HSE06 predicts that Ni4Co2AuIn3 (Pm) has a mean density of states in a window of roughly ±0.4 eV centred on EF of 0.343 states/eV per atom, a spin polarisation near the Fermi level of -15.09 % and a maximum local spin moment of 2.238 μ_B.